First-principles data

[harmonic transition-state theory on optB88-vdW//rev-vdW-DF2] reaction Hf(N(CH3)2)N* → Hf(N(CH3)2)* + N* on Hf/N-terminated HfN(100) (remark: the same calculation in rev-vdW-DF2 missed its lab check on barriers; the program warned about an electronic state; the saddle has no imaginary mode on a rigid slab): log10 of the forward rate constant in s⁻¹ at 200 °C = -15.3, log10 of the forward rate constant in s⁻¹ at 300 °C = -10.2, log10 of the forward rate constant in s⁻¹ at 400 °C = -6.6, log10 of the reverse reaction rate per site in s⁻¹ at unit coverages and 300 °C = 13.1
[harmonic transition-state theory on optB88-vdW//rev-vdW-DF2] reaction MoBr* + H* → Mo* + HBr* on Mo(321) (remark: the same calculation in rev-vdW-DF2 missed its lab check on barriers; no saddle, and the path may rise further): log10 of the forward rate constant in s⁻¹ at 200 °C, per site at unit coverages = -15.3, log10 of the forward rate constant in s⁻¹ at 300 °C, per site at unit coverages = -10.1, log10 of the forward rate constant in s⁻¹ at 400 °C, per site at unit coverages = -6.5
[harmonic transition-state theory on rev-vdW-DF2] the reaction cyclo[CH(O)CH2CHCHCHCH2CH2CH]* → cyclo[CH2CH2CHCHCH2CHCHCH]* + O* on Cu(111) (remark: this method missed its lab check on barriers): log10 of the forward rate constant in s⁻¹ at 200 °C = 4.7, log10 of the forward rate constant in s⁻¹ at 300 °C = 6.2, log10 of the forward rate constant in s⁻¹ at 400 °C = 7.3, log10 of the reverse reaction rate per site in s⁻¹ at unit coverages and 300 °C = 3.9
[harmonic transition-state theory on RPBE//rev-vdW-DF2] surface reaction Pt(acac)2(ads) → Pt(acac)(ads) + acac(ads) on Pt(111), acac: acetylacetonate (remark: DFT didn't follow the whole path; the saddle is mainly another motion than the bond's breaking; the reactant is unbound in this method, so this means little): log10 of the forward rate constant in s⁻¹ at 200 °C = 8.4, log10 of the forward rate constant in s⁻¹ at 300 °C = 9.5, log10 of the forward rate constant in s⁻¹ at 400 °C = 10.3
[harmonic transition-state theory on optB88-vdW//rev-vdW-DF2] CH2NH2* → CH2NH* + H* on Ni/Si-terminated NiSi(111) (remark: the same calculation in rev-vdW-DF2 missed its lab check on barriers): log10 of the forward rate constant in s⁻¹ at 200 °C = 7.2, log10 of the forward rate constant in s⁻¹ at 300 °C = 8.2, log10 of the forward rate constant in s⁻¹ at 400 °C = 8.8, log10 of the reverse reaction rate per site in s⁻¹ at unit coverages and 300 °C = 2.1
[harmonic transition-state theory on rev-vdW-DF2] elementary step CH3C(C)C(CH2)CH2* + * → CH3C(C)C(CH)CH2* + H* on Ru(10-15) (remark: this method missed its lab check on barriers): log10 of the forward rate constant in s⁻¹ at 200 °C = 3.3, log10 of the forward rate constant in s⁻¹ at 300 °C = 5.0, log10 of the forward rate constant in s⁻¹ at 400 °C = 6.2, log10 of the reverse reaction rate per site in s⁻¹ at unit coverages and 300 °C = 4.9
[harmonic transition-state theory on RPBE//rev-vdW-DF2] ALD surface step NH3* + Cl* → NH2* + HCl* on the Ni-terminated δ-Ni2Si(100) slab (b < a < c convention): log10 of the forward rate constant in s⁻¹ at 200 °C, per site at unit coverages = -2.5, log10 of the forward rate constant in s⁻¹ at 300 °C, per site at unit coverages = 0.1, log10 of the forward rate constant in s⁻¹ at 400 °C, per site at unit coverages = 1.9, log10 of the reverse reaction rate per site in s⁻¹ at unit coverages and 300 °C = 10.2
[harmonic transition-state theory on r2SCAN+rVV10//rev-vdW-DF2] the reaction SiOH* → OH* + Si* on Mo/Si-terminated tetragonal MoSi2(110) (remark: the same calculation in rev-vdW-DF2 missed its lab check on barriers; the barrier may be too low, as DFT didn't follow the whole path): log10 of the forward rate constant in s⁻¹ at 200 °C = 2.9, log10 of the forward rate constant in s⁻¹ at 300 °C = 4.6, log10 of the forward rate constant in s⁻¹ at 400 °C = 5.8, log10 of the reverse reaction rate per site in s⁻¹ at unit coverages and 300 °C = 5.7